DFT results

## C1 Mg1 N3 Ti3 (Pm-3m)
DFT-r2SCAN results
bulk modulus B0: 263 GPa